Q: What does r²SCAN give for Sc$_{6}$AgIn$_{5}$ (Cmmm)?
A: The net spin moment is 0.00 μB/atom.